Calculated properties

[RPBE] tetragonal WSi2 (I4/mmm, #139): bulk modulus = 213 GPa; vs expt.: bulk modulus 222 GPa